Crystal & Space group & System & Theory & Remark & Result \\
\hline
Cu2HfAs2 & P-3m1 & - & PET-OMat-S (machine-learned potential) & - & shear modulus (Hill average) 39.77 GPa; Young's modulus (Hill average) 106.8 GPa; elastic constant C11 186.9 GPa; elastic constant C12 78.66 GPa; elastic constant C13 82.76 GPa; elastic constant C33 162.7 GPa \\
IrPdO$_{4}$ & Cmmm, No. 65 & +2.25% biaxial strain in the (001) plane, other dimensions held & hybrid DFT (HSE06) & - & density of states within about 0.2 eV of the Fermi level 0.130 states/eV per atom; spin polarisation near the Fermi level -26.23 %; largest spin moment on one atom 0.605 μB; energy relative to the unstrained cell 17.57 meV/atom; mean in-plane stress, positive in tension 11.26 GPa \\
ordered In$_{0.25}$Ga$_{0.5}$Al$_{0.25}$P & P3m1, No. 156 & - & r2SCAN+D3(BJ) & - & energy of formation -0.49 eV per atom \\
ZrNbSi & Ima2, No. 46 & - & hybrid DFT (HSE06) & doubtful: it includes the strain energy of another functional's geometry & energy of formation -0.76 eV per atom \\
RaPbSe2 & R-3m & - & hybrid DFT (HSE06) & - & volume 34.4 Å³ per atom \\
Nb$_{3}$Te$_{2}$ & I4/mmm, No. 139 & - & rVV10 & - & lowest optical phonon at the zone centre (negative if imaginary) 51.47 cm⁻¹ \\
K$_{2}$NaAu$_{3}$C$_{6}$ & C2/m, No. 12 & - & DFT (r2SCAN) & - & mean electronic relative permittivity 4.137; long-wavelength refractive index (mean over directions) 2.034 \\
Ga3AlP4 & P-4m2 & - & hybrid DFT (HSE06) & - & computed smallest direct gap 2.306 eV \\
CuInZrSe$_{3}$ & P2$_{1}$/m, No. 11 & - & hybrid DFT (HSE06) & - & volume 24.7 Å³ per atom \\
CaCdZn$_{2}$S$_{4}$ & Amm2, No. 38 & -1.5% uniaxial strain along [100] & hybrid DFT (HSE06) & - & computed band gap 2.75 eV \\
Cd3Pt4Li & I4/mmm & - & PET-OMAD-S (machine-learned potential) & - & lowest optical phonon at the zone centre (negative if imaginary) 67.46 cm⁻¹ \\
SrGa$_{2}$S$_{2}$Se$_{2}$ & Cccm, No. 66 & - & CAM-B3LYP & - & computed band gap 6.34 eV \\